one Rh atom on free-standing single-layer trigonal-prismatic (1H) MoS2 with one top-face S vacancy, at 4% biaxial tensile strain
functional: RPBE on r2SCAN+rVV10 geometries
remark: the same calculation in r2SCAN+rVV10 missed its lab check
binding energy (at its deepest site, against the free atom, positive if bound): 4.27 eV
energy relative to the free atom (at the transition state for passing through): -1.40 eV
energy relative to an adatom on the pristine sheet (at its deepest site): -1.66 eV
energy relative to an adatom on the pristine sheet (at the transition state for passing through): 1.21 eV

surface reaction Al(acac)Cl(ads) → Al(acac)(ads) + Cl(ads) on RhAl(110) (Al/Rh-terminated), acac: acetylacetonate
functional: harmonic transition-state theory on optB88-vdW//rev-vdW-DF2
remark: the same calculation in rev-vdW-DF2 missed its lab check on barriers
log10 of the forward rate constant in s⁻¹ (200 °C): 9.7
log10 of the forward rate constant in s⁻¹ (300 °C): 10.7
log10 of the forward rate constant in s⁻¹ (400 °C): 11.4
log10 of the backward rate constant in s⁻¹ (300 °C, per site at unit coverages): 10.6

β-Ga2O3 (C2/m, #12), arsenic at the oxygen position, 3-fold O site with 2 tetrahedral Ga neighbors, q = -1, As off-center after relaxation
functional: DFT-HSE06
distance from As to Ga (the 3 nearest Ga among the neighbors of As and of its starting site): 2.24 Å
stretching force constant between As and Ga (the 3 nearest Ga among the neighbors of As and of its starting site): 14.1 eV/Å²

amorphous phase of In-Ga-Zn-O with 3:2:1 cation stoichiometry, Zn atom (bonded to 5 O; to 4 O without the defect; 2.34 Å from the defect) at interstitial H (charge -1; as a hydroxyl; nearest metals Zn at 2.3 Å, Ga at 2.5 Å, In at 2.7 Å, In at 2.7 Å and In at 2.7 Å)
functional: HSE06 on r2SCAN geometries
remark: such values missed their lab check; a learned potential made the glass; it may ionize in a larger cell; metals trap two of the electrons, and in HSE06 such forms are almost never as stable as charge +1; includes a lasting rearrangement of the glass
quadrupole coupling C_Q of ⁶⁷Zn: 15.3 MHz

corundum (Al2O3), fluorine at the oxygen position next to nitrogen at the oxygen position, charge 0, C1 symmetry, local vibrational mode: the only one
functional: PBEsol at r2SCAN's lattice
remark: its lab check passed, but had no case like this
harmonic wavenumber: 918 cm-1

hydroxylated rutile SnO2(110), with 4.7 terminal OH and 4.7 bridging OH per nm², after adsorbing 1.6 HCl per nm², removal of one surface atom as H2O(g), A = 1.29 nm² per surface cell
functional: HSE06//r2SCAN+rVV10
remark: not checked against measurements; an upper bound; sensitive to the slab's thickness
removal energy (at the easiest site found, with any ligands taken from the surface): 0.73 eV

gas-phase dissociative electron attachment e⁻ + SH(OEt) → SH + OEt⁻
functional: r2SCAN-D4//ωB97X-D3(BJ)
remark: not checked against measurements
thermochemical threshold energy at 0 K: 0.80 eV

AlN(10-10), with one NH2 on each top Al and one H on each top N, band of the antisymmetric C-H stretch of CH3 bonded to C (6 modes per cell) at the reacting site after the step N-H* + Hf(NEtMe)4 → N-Hf(NEtMe)3* + HNEtMe, 0.9 nm² cell
functional: r2SCAN+rVV10
remark: not checked against measurements; noisy force constants; the product may have lower forms
infrared intensity (per cell, field normal to the surface): 34 km/mol

InAs (F-43m) with a substitutional magnesium concentration of 1.1×10²¹ cm⁻³ (6.25% of the indium sublattice), r2SCAN+rVV10-optimized lattice of the undoped material, ordered uncharged dopants
functional: DFT-r2SCAN
remark: not checked against measurements
change from spin-orbit coupling in the Fermi level's depth in the band (undoped host with as many holes in rigid bands): 0.102 eV

the reaction Rh(CH2CHCHCH2)(Cp)* → Rh(CH2CHCHCH2)* + (Cp)* on Rh(111)
functional: harmonic transition-state theory on rev-vdW-DF2
remark: this method missed its lab check on barriers; the saddle has no imaginary mode on a rigid slab
log10 of the forward rate constant in s⁻¹ (200 °C): 12.3
log10 of the forward rate constant in s⁻¹ (300 °C): 12.3
log10 of the forward rate constant in s⁻¹ (400 °C): 12.3
log10 of the backward rate constant in s⁻¹ (300 °C, per site at unit coverages): 7.4
log10 of the reaction probability per collision from the gas (300 °C): 0.0

monoclinic O2Zr, germanium at the zirconium position, charge +1, spin 1/2, about C1 symmetry, nucleus: O with 3 Zr at 2.14 to 2.21 Å, with the most spin
functional: DD-PBE0 on HSE06 geometries
isotropic ¹⁷O hyperfine coupling a: -44.8 MHz
axial ¹⁷O hyperfine coupling b (A∥ = a + 2b): -115 MHz
quadrupole coupling eQVzz/h of ¹⁷O: -12.1 MHz
net spin on the atom (in its Voronoi cell): 0.739 electrons

substitutional Mo at a site 0.3 Å below the Ru(10-11) surface
functional: rev-vdW-DF2
remark: this method missed its lab check on pure metals
substitution energy (Mo taken from solid Mo, Ru returned to solid Ru): -0.13 eV
segregation energy (from the like site 4.4 Å deep, negative if this site is favored): 0.16 eV

adsorbed SiCl2F2 on Co/Si-terminated CoSi(100)
functional: RPBE//rev-vdW-DF2
remark: the same calculation in rev-vdW-DF2 missed its lab check; an adsorbed state has a lower form, perhaps behind a barrier
adsorption energy (negative if bound): 0.24 eV
formation energy (against HF(g), SiH4(g), HCl(g) and H2(g)): -3.44 eV

barium-doped ZrO2 in the polar Pca2_1 phase, Ba on 3.12% of cation sites with compensating V_O on 1.56% of O sites, lattice-matched to the polar phase's (111) plane under -1% biaxial strain, own minimum-energy orientation, cation disorder from a single Zr31BaO63 SQS
functional: r2SCAN+rVV10
mean Bader charge of Ba: 1.53 e
mean Bader charge of Zr: 2.68 e
mean Bader charge of O: -1.34 e

Ir/1T-PtSe2 monolayer with one upper-face Se monovacancy (one Ir atom, no substrate)
functional: HSE06+rVV10 on r2SCAN+rVV10 geometries
remark: the same calculation in r2SCAN+rVV10 missed its lab check; may not be converged
energy relative to the free atom (at the transition state for passing through): -2.12 eV
energy relative to an adatom on the pristine sheet (at the transition state for passing through): 1.27 eV

SiOCH, modeled as methylated amorphous SiO2 with 2.8 Si-CH3 and 1.4 OH per nm², inhibitor layer of trimethoxy(phenyl)silane (bound by SiPh(OMe)3 + H* → SiC8H11O2* + CH4O), slab cell with a surface area of 1.45 nm²
functional: HSE06-D3(BJ)//r2SCAN+rVV10
remark: r2SCAN+rVV10 missed its lab check on layers' densities and losses; another form might fill its gaps; one patch of a glass that a learned potential made; the slab may have a lower form; this layer may not form
saturation coverage (until sites run out or further molecules gain over 0.5 eV less than the first): 0.7 molecules per nm²

a-Si2N2O surface with 1.7 NH2 nm⁻², 3.4 OH nm⁻² and 3.4 NH nm⁻², reaction O-H* + Ge2H6 → O-GeH3* + GeH4, slab cell with a surface area of 1.18 nm²
functional: r2SCAN+rVV10
remark: this method missed its lab check on barriers; a lower path may exist; its edge-sharing tetrahedra may be unusually reactive; one patch of a glass that a learned potential made; the saddle may be that of another motion; the slab has a lower form
activation barrier (from the adsorbed state): 1.76 eV
transition-state energy (relative to the separated reactants): 1.29 eV

gaseous FeCl(CO)3⁺, cation of: tricarbonylchloroiron
functional: ωB97M-V//ωB97X-D3(BJ)
ground-state spin multiplicity: 5

amorphous hydrogenated silicon carbide (a-SiC:H) containing 42 at.% hydrogen (Si40C44H60 model), one CO molecule, at the bottleneck of one simulation cell, centered 1.23 Å from the nearest atom of the unperturbed glass, shortest guest–host contact C···H 1.87 Å
functional: r2SCAN+rVV10
remark: not checked against measurements; the glass is a bond-switching model; for the intact gas, which may also react with the glass
barrier to permeation (highest point of the easiest path through the glass, relative to the free gas): 0.86 eV
barrier to diffusion (highest point of the easiest path through the glass, relative to the lowest site): 1.10 eV
zero-point correction to the barrier to permeation: 0.05 eV

surface-fluorinated wurtzite ZnO(10-10), θ(F) = 11.9 nm⁻², ligand transfer F* + Ga(CH3)3 → CH3* + GaF(CH3)2, which hands CH3 to a top Zn atom (originally bonded to 4 F and 1 O), A = 1.34 nm² per surface cell
functional: r2SCAN+rVV10
remark: the surface is metastable, as it has a lower form
Bader charge of the reacting F atom at the transition state: -0.78 e
Bader charge of the reacting Ga atom at the transition state: 1.45 e
Bader charge of the reacting C atom at the transition state: -0.46 e

hydrolysis of the Si–C bond of SiF3-CH3 (a low-k organosilicate cluster model) in aqueous solution, microsolvated by 2 additional waters, in pure water, associative channel
functional: DLPNO-CCSD(T)/CBS//B3LYP-D4 plus ωB97M-V/SMD solvation
remark: this method missed its lab check
Gibbs energy of the product complex relative to the separated reactants (25 °C): -61.3 kJ/mol

splitting off of C from adsorbed CNH2, leaving adsorbed NH2, on Si-terminated tetragonal MoSi2(112)
functional: optB88-vdW//rev-vdW-DF2
remark: not checked against measurements; the surface itself rearranges
reaction energy (each species adsorbed separately): -0.35 eV

CCC/θ-CuAl2(001) (Al-terminated)
functional: r2SCAN+rVV10//rev-vdW-DF2
remark: the same calculation in rev-vdW-DF2 missed its lab check; the surface itself rearranges
formation energy (against CH4(g) and H2(g)): 6.08 eV

vapor-phase ligand metathesis of ZrF4 with AlH(CH3)2 giving ZrHF3 and Al(CH3)2F
functional: ωB97M-V//ωB97X-D3(BJ)
remark: not checked against measurements
reaction enthalpy at 298 K: 21.8 kJ/mol
Gibbs energy of reaction at 100 °C and 1 bar: 16.7 kJ/mol
Gibbs energy of reaction at 200 °C and 1 bar: 15.4 kJ/mol
Gibbs energy of reaction at 300 °C and 1 bar: 14.0 kJ/mol
Gibbs energy of reaction at 400 °C and 1 bar: 12.7 kJ/mol

the reaction Me-amd* + CH3CH2OH* → HMe-amd* + CH3CH2O* on Ir(111), HMe-amd: N,N'-dimethylacetamidine, Me-amd: N,N'-dimethylacetamidinate
functional: optB88-vdW//rev-vdW-DF2
remark: the same calculation in rev-vdW-DF2 missed its lab check; the top lies below the separated reactants or products
activation barrier from the separately adsorbed reactants: 0.31 eV

a shorted capacitor of tetragonal (P4mm) KNbO3 (001) between V(001) electrodes, 17 cation planes thick, ending in NbO2, bcc V strained to fit the film, abrupt single-domain model
functional: r2SCAN+rVV10
remark: not checked against measurements; the electrode is strained by up to 5.8%; carriers spilled into the film in r2SCAN+rVV10, so barriers and fields reflect a pinned band edge, not the interface
out-of-plane polarization in the film's middle as a share of the bulk's: 76 %

model native oxide of W: a-WO3, 4.1 OH nm⁻², reaction butanal → C4H7O* + H* (as an enolate), 10 Pa gas pressure, 1.46 nm² cell
functional: transition-state theory on HSE06-D3(BJ)//r2SCAN+rVV10
remark: r2SCAN+rVV10 missed its lab check on sticking probabilities; a lower path may exist; one patch of a glass that a learned potential made; the product can fall back, so it assumes a further step that takes 1 s; with estimated vibrations
log10 of the net rate per site in s⁻¹, ignoring competing reactions (150 °C): -13.9
log10 of the net rate per site in s⁻¹, ignoring competing reactions (250 °C): -14.1
log10 of the net rate per site in s⁻¹, ignoring competing reactions (350 °C): -14.2
log10 of the net rate per site in s⁻¹, ignoring competing reactions (450 °C): -14.2

a Si dangling bond (backed by two Ge and one O) near the interface of HfO2/SiO2 on Si0.75Ge0.25(001) strained to Si, 0.4 Å into the Si0.75Ge0.25 from interface 4, the lower (001) face of Si0.75Ge0.25 against SiO2, total charge +1, reaction: Si-H → bare Si + H in a nearby bond
functional: DFT-r2SCAN
remark: one path at one site in one model; the bonds that change differ from those named; only H's modes are counted; the same calculation in HSE06 missed its lab check
zero-point correction to the forward barrier (with hydrogen): -0.074 eV
zero-point correction to the forward barrier (with deuterium): -0.053 eV
zero-point correction to the reverse barrier (with hydrogen): -0.081 eV
zero-point correction to the reverse barrier (with deuterium): -0.057 eV
zero-point correction to the reaction energy (with hydrogen): 0.006 eV
zero-point correction to the reaction energy (with deuterium): 0.004 eV

nitrogen-on-oxygen substitutional defect in amorphous indium-gallium-zinc oxide (In:Ga:Zn molar ratio of 10:1:1), E_F = E_C, relative to ½N2 and ½O2, O site with In neighbors at 2.09, 2.15, 2.26 and 2.42 Å in the pristine host
functional: HSE06 (relaxed in HSE06)
remark: a learned potential made the glass; not checked against measurements, and a related check on crystals missed; one site in one model
formation energy (charge 0): 4.65 eV
formation energy (charge -1): 3.96 eV

4-layer MoS2 slab in the AbA-BcB-CaC-AcA configuration, stacking order: bottom → top, anions: uppercase
functional: rev-vdW-DF2
remark: not checked against measurements
calculated band gap: 1.0 eV

the aqueous cleavage of the Si-O bond of Si(OH)2F-OSiH3 (a cluster model of SiO2) by HF with H3O⁺, 3 further explicit waters, etchant at 1 mol/L, its parts already together, associative path
functional: LC-ωPBE-D3(BJ)/SMD//B3LYP-D4
remark: this method missed its lab check
Gibbs energy barrier at 25 °C (largest rise from the reactants or any minimum reached first): 59.1 kJ/mol
log10 of the Eyring rate per bond in s⁻¹ (25 °C, 1 mol/L of preassociated etchant): 2.4

chlorine-on-oxygen substitutional defect in amorphous indium-gallium-zinc oxide (In:Ga:Zn molar ratio of 1:3:2), originally fourfold-coordinated O site, 1.84 Å to Ga, 1.98 Å to Zn, 2.01 Å to Ga, 2.16 Å to Zn
functional: DFT-r2SCAN
remark: a learned potential made the glass; not checked against measurements; one site in one model; the ion has left its site, so it's more like an interstitial near a neutral vacancy; a lower form of another sort isn't counted
transition level below conduction band (+1/-1): -0.52 eV